gas-phase oxidative addition RhCp + SiH2Cl2 → Rh(SiH2Cl)CpCl by ωB97M-V//ωB97X-D3(BJ) (remark: this method missed its lab check on activation energies) => enthalpy of the singlet transition state for step 2 of 2 relative to the separated reactants at 298 K -112.3 kJ mol⁻¹
gaseous MoBr4, name: molybdenum tetrabromide by ωB97M-V//ωB97X-D3(BJ) => contribution of molybdenum 4d atomic orbitals to the molecular orbital that loses an electron on vertical ionization 58 %, contribution of bromine 4p atomic orbitals to the molecular orbital that loses an electron on vertical ionization 40 %, rms radius of the hole orbital for vertical ionization 1.9 angstrom
interfacial Al at coincident Mo(001)/TiN(001), A = 0.79 nm² per solute, coincidence lattice of 8:9 surface meshes, azimuthal rotation 45°, TiN strained by -0.7% and -0.7% by PBEsol (remark: not checked against measurements; an idealized interface, with no sites tried inside the TiN) => E_seg at the most favorable segregation site, relative to a substitutional site in bulk Mo (negative if bound) -1.00 eV
pristine (100) surface of TiN, reaction MoO2Cl2 → MoO2Cl2* (between the inhibitors) at a full inhibitor layer of butylamine (bound by BuNH2 → C4H10N* + ½ H2; 5.6 per nm²), slab cell with a surface area of 1.78 nm² by r2SCAN+rVV10 (remark: not checked against measurements) => ΔE, separated reactants → adsorbed products -3.09 eV